Pb3Zn3SeTe5 (No. 156), pressure: 1.5 GPa by DFT-HSE06 => volume 33.8 Å³/atom
HfMoP (No. 189) by BEEF-vdW => volume 15.7 Å³/atom
SiC (P42/mnm), -2% uniaxial strain along [100] by PET-MAD-S 1.6 (machine-learned potential) => mean lattice thermal conductivity at 300 K 382.8 W/(m K), lattice thermal conductivity across the c axis at 300 K 327.1 W/(m K), lattice thermal conductivity along the c axis at 300 K 494.2 W/(m K), mean lattice thermal conductivity at 300 K with a single isotope of each element 416.6 W/(m K); vs measured: unstrained SiC (6H, P63mc): thermal conductivity = 273 W/(m K) (single crystal, along c, 300 K, semi-insulating); unstrained SiC (phase not stated): thermal conductivity = 4.9 W/(cm K), or 490 W/(m K) (300 K); unstrained SiC (α, P63mc): thermal conductivity = 490 W/(m K) (in the basal plane)
Sc2CuAgSe4 (No. 8), pressure: 1.5 GPa by SevenNet-l3i5+D3(BJ) (machine-learned potential) => volume 20.8 Å³/atom
MgZnS2 (No. 122) by mBJ => calculated band gap 4.31 eV
Ge3C (Imm2) by DFT-r2SCAN => Vickers hardness (empirical estimate) 11.78 GPa, longitudinal speed of sound in a polycrystal 6.107 km/s, transverse speed of sound in a polycrystal 3.731 km/s, elastic Debye temperature 476.7 K
Rb5AuO2Te (No. 123), keeping the Rb5AgO2Te lattice by SevenNet-l3i5 (machine-learned potential) => lowest optical phonon at the zone centre (negative if imaginary) 34.93 cm⁻¹
Te2P2Se (No. 166) by SCAN (remark: doubtful: the gap is so narrow that the bands may be inverted) => hole mass (harmonic mean over directions) 0.216 m_e
V6Mo3Ti2Cr (Immm) by DFT (LDA) => calculated band gap 0.00 eV
CaOsRuO6 (No. 149) by DFT-PBEsol (remark: doubtful) => formation energy -1.54 eV/atom
Cu4SnAs10 (No. 160) by DFT-HSE06 => calculated band gap 0.62 eV
MgSnO3 (No. 11), -2.4% [010] uniaxial strain by DFT (LDA) => energy relative to the unstrained cell 5.490 meV/atom, uniaxial stress, positive in tension -5.594 GPa